r2SCAN+rVV10 predicts that an interstitial aluminum atom (Alᵢ) in rhombohedral bismuth triselenide has a d_min(Al–Se), q = +3 of 2.34 Å. HSE06 + one-dimensional multiphonon theory gives hafnium on the silicon site next to fluorine on the oxygen site (Hf_Si–F_O) in α-quartz silicon dioxide (total magnetic moment 0 μB for q = +1 and 1 μB for q = 0, metastable configuration at q = +1) (remark: it has rearranged away from the named sites; one charge is never the lowest (negative U); the carrier changes its orbital on the way; one vibration describes it poorly; such values missed their lab check badly, and real capture can be far faster) a direct multiphonon-emission cross section for valence-band hole capture at 300 K, q = 0 of 9.8e-21 cm², a direct multiphonon-emission cross section for valence-band hole capture at 150 K, q = 0 of 1.8e-21 cm², a direct multiphonon-emission cross section for valence-band hole capture at 450 K, q = 0 of 4.8e-20 cm², a hole capture coefficient Cp at 300 K by direct multiphonon capture, initial charge state 0 of 5.6e-14 cm³/s and an apparent activation energy Eσ for hole capture at charge 0, from the cross-section near 300 K of 0.09 eV.